Computed values

- Mg3Cd4ZnO8 (Pmm2), neutral Cd vacancy (site 2 of 3), 32-atom cell, from the pure elements: hybrid DFT (HSE06) (remark: doubtful: it includes the strain energy of another functional's geometry) formation energy 4.5 eV
- ordered Ge0.75Si0.25 (R3m, rhombohedral), neutral missing germanium atom (site 3 of 6), germanium-rich, 72 atoms/cell: MACE-MPA-0 (machine-learned potential) formation energy 2.2 eV
- In6NP2As3 (P1, triclinic), neutral missing phosphorus atom (site 1 of 2), 24-site supercell, all Δμ = 0 relative to the elemental phases: hybrid DFT (HSE06) (remark: doubtful: it includes the strain energy of another functional's geometry) formation energy 2.0 eV
- CsAgBr2Cl (I4/mmm, tetragonal), neutral missing chlorine atom, 30-site supercell, all Δμ = 0 relative to the elemental phases: optPBE-vdW (remark: doubtful) formation energy 1.1 eV
- KBaCoH6 (F-43m, cubic), neutral missing potassium atom, 36-site supercell, all Δμ = 0 relative to the elemental phases: PET-OMat-S (machine-learned potential) formation energy 1.7 eV
- Ga6PAs4Sb (Cm), neutral P-on-As antisite (site 2 of 4), 36-atom cell, from the pure elements: DFT (PBEsol) formation energy -0.2 eV
- Hf4Zr4CN7 (Cm, monoclinic), neutral oxygen at an interstitial site, 48-site supercell, all Δμ = 0 relative to the elemental phases: DFT (r2SCAN) (remark: doubtful) formation energy -0.8 eV
- Tl2MnSnTe4 (I-42m, tetragonal), neutral missing manganese atom, 32-site supercell, all Δμ = 0 relative to the elemental phases: DFT (PBEsol) (remark: not the ground state) formation energy 0.8 eV
- Zn3S2Se (I-4m2), neutral O interstitial, 30-atom cell, from the pure elements: DFT (r2SCAN) formation energy 0.2 eV
- Sb6SeTe8, neutral Te vacancy (site 2 of 4) in a sheet, 30-atom cell, from the pure elements: vdW-DF3-opt2 (remark: doubtful: it includes the strain energy of another functional's geometry) formation energy 1.4 eV
- RuRh2 (I4/mmm, tetragonal), neutral missing rhodium atom, ruthenium-rich, 27 atoms/cell: hybrid DFT (HSE06) (remark: doubtful: it includes the strain energy of another functional's geometry) formation energy 3.0 eV
- CaTlTeI (R3m, rhombohedral), neutral missing tellurium atom, 28-site supercell, all Δμ = 0 relative to the elemental phases: r2SCAN+rVV10 formation energy 3.5 eV
- Pd2AgSn (P4/mmm, tetragonal), neutral native palladium interstitial, 32-site supercell, all Δμ = 0 relative to the elemental phases: PET-MAD-S 1.6 (machine-learned potential) formation energy 2.4 eV
- ordered AlP0.25As0.75 (Pm, monoclinic), neutral missing phosphorus atom, 32-site supercell, all Δμ = 0 relative to the elemental phases: DFT (PBEsol) formation energy 4.1 eV
- K2TaNbO6 (Imm2, orthorhombic), neutral missing oxygen atom (site 2 of 3), 30-site supercell, all Δμ = 0 relative to the elemental phases: DFT (r2SCAN) formation energy 6.2 eV
- ordered Si0.5Ge0.3Sn0.2 (Imm2, orthorhombic), neutral lithium at an interstitial site, 30-site supercell, all Δμ = 0 relative to the elemental phases: r2SCAN-L (remark: doubtful: it includes the strain energy of another functional's geometry) formation energy 0.2 eV
- BaAu2SiSe4 (I222, orthorhombic), neutral missing barium atom, 32-site supercell, all Δμ = 0 relative to the elemental phases: hybrid DFT (HSE06) (remark: doubtful: it includes the strain energy of another functional's geometry) formation energy 6.7 eV
- Fr2CuF6 (Fm-3m, cubic), neutral native fluorine interstitial, 36-site supercell, all Δμ = 0 relative to the elemental phases: DFT (r2SCAN) (remark: doubtful: the cells may differ in a second way, such as a distortion that only some of them made, so their differences needn't come from the stated change) formation energy 0.5 eV
- NiBiSe (P213, cubic), neutral bismuth on the nickel site, 24-site supercell, all Δμ = 0 relative to the elemental phases: DFT (r2SCAN) formation energy 2.2 eV
- In2GaAs2Sb (Pmm2, orthorhombic), neutral missing arsenic atom (site 3 of 4), 24-site supercell, all Δμ = 0 relative to the elemental phases: DFT (PBEsol) formation energy 2.2 eV
- ordered GaP0.125As0.875 (Fmm2, orthorhombic), neutral gallium on the arsenic site (site 2 of 3), 32-site supercell, all Δμ = 0 relative to the elemental phases: hybrid DFT (HSE06) (remark: doubtful: it includes the strain energy of another functional's geometry) formation energy 2.8 eV
- HfZr3V2N6 (P-1), neutral Zr vacancy (site 2 of 2), 24-atom cell, from the pure elements: MACE-MPA-0 (machine-learned potential) formation energy 3.5 eV
- Rh2Pt (Pnma, orthorhombic), neutral missing rhodium atom (site 1 of 2), rhodium-rich, 24 atoms/cell: PET-MAD-S 1.6 (machine-learned potential) formation energy 1.6 eV
- Hf9Re4O3 (P63/mmc, hexagonal), neutral native rhenium interstitial, 32-site supercell, all Δμ = 0 relative to the elemental phases: DFT (r2SCAN) formation energy 1.0 eV
- 2H-AgNiO2 (P63/mmc), neutral Ni vacancy, 32-atom cell, from the pure elements: r2SCAN+rVV10 (remark: doubtful: it includes the strain energy of another functional's geometry) formation energy 4.5 eV
- Bi2Se3 (R-3c), neutral O interstitial, 30-atom cell, Se-rich: DFT (r2SCAN) (remark: doubtful: it includes the strain energy of another functional's geometry) formation energy -0.4 eV
- Pd7Cu3 (C2/m), neutral Cu vacancy (next to 2 Cu and 10 Pd), 30-atom cell, Pd-rich: BEEF-vdW (remark: doubtful: it includes the strain energy of another functional's geometry) formation energy 1.0 eV
- Zr2Ir3PtSi4 (P-4m2), neutral Pt-on-Ir antisite (5-fold site), 30-atom cell, from the pure elements: hybrid DFT (HSE06) (remark: doubtful: it includes the strain energy of another functional's geometry) formation energy -0.1 eV
- TaNb2Mo3 (Pmma), neutral Nb-on-Ta antisite, 24-atom cell, from the pure elements: optB88-vdW (remark: doubtful: it includes the strain energy of another functional's geometry) formation energy 0.0 eV
- Cs2Cu3HfF12 (R-3m, rhombohedral), neutral native copper interstitial, 36-site supercell, all Δμ = 0 relative to the elemental phases: r2SCAN+D3(BJ) (remark: not the ground state; doubtful: it includes the strain energy of another functional's geometry) formation energy 1.7 eV
- Cd5SSe3Te (Cm, monoclinic), neutral sulfur on the selenium site (site 2 of 3), 30-site supercell, all Δμ = 0 relative to the elemental phases: hybrid DFT (HSE06) formation energy 0.0 eV
- Ba6Ni5O15 (R32), neutral Ba vacancy (8-fold site), 26-atom cell, from the pure elements: hybrid DFT (HSE06) (remark: doubtful: it includes the strain energy of another functional's geometry) formation energy 8.5 eV